Crystal	Symmetry	Case	Functional	Binding energy of the complex (> 0 is attractive) for (La_Hf-Nb_Hf) (q = +1) formed from La_Hf (q = 0) + Nb_Hf (q = +1) [eV]	Binding energy of the complex (> 0 is attractive) for (La_Hf-Nb_Hf) (q = 0) formed from La_Hf (q = -1) + Nb_Hf (q = +1) [eV]	Binding energy of the complex (> 0 is attractive) for (La_Hf-Nb_Hf) (q = -1) formed from La_Hf (q = -1) + Nb_Hf (q = 0) [eV]	Binding energy of the complex (> 0 is attractive) for (La_Hf-Nb_Hf) (q = -2) formed from La_Hf (q = -1) + Nb_Hf (q = -1) [eV]
monoclinic HfO2	No. 14	Hf-site Nb adjacent to Hf-site La (Nb_Hf–La_Hf)	PBE0	0.24	0.39	0.13	-0.12